{"compound": "OH-terminated α-cristobalite SiO2(101) bearing 4.9 single Si–OH groups per square nanometer", "system": "C atom (in C4H10AlO; bonded to 3 H and Al) of the adsorbed product of the step O-H* + AlMe2(OiPr) → O-AlMe(OiPr)* + CH4, adsorption density 0.61 nm⁻²", "method": "HSE06 ΔSCF on r2SCAN+rVV10 geometries", "remark": "not checked against measurements; the product may have lower forms", "C 1s binding energy shift relative to C bonded to 3 H and Al in gas-phase AlMe2(OiPr) [eV]": -0.49}